{"formula": "pre-reaction complex of the gas-phase silylation ReCl5 + Si2H6 → Re(SiH3)Cl4 + SiH3Cl", "case": "multiplicity = 3", "xc": "ωB97M-V//ωB97X-D3(BJ) (ωB97X-V for some structures)", "remark": "not checked against measurements; strong spin-orbit coupling is left out", "enthalpy at 298 K relative to the separated reactants [kJ/mol]": -9.1}
{"formula": "the reactant complex of the gas-phase silylation NiCl2 + Si2Cl6 → Ni(SiCl3)Cl + SiCl4", "case": "triplet", "xc": "PW6B95-D3(BJ)//ωB97X-D3(BJ)", "remark": "not checked against measurements", "enthalpy at 298 K relative to the separated reactants [kJ/mol]": -41.9}
{"formula": "reactant complex (RC) for the ligand-exchange reaction ZrCl4 + In(CH3)3 → Zr(CH3)Cl3 + In(CH3)2Cl in the gas phase", "case": "spin singlet", "xc": "PW6B95-D3(BJ)//ωB97X-D3(BJ)", "remark": "not checked against measurements", "enthalpy at 298 K relative to the separated reactants [kJ/mol]": -38.2}
{"formula": "product complex of the gas-phase ligand exchange MnCp2 + AlCl3 → MnCpCl + AlCpCl2", "case": "sextet", "xc": "PW6B95-D3(BJ)//ωB97X-D3(BJ) (ωB97X-V for some structures)", "remark": "not checked against measurements; a ground state's spin is unsure", "enthalpy at 298 K relative to the separated reactants [kJ/mol]": -138.2}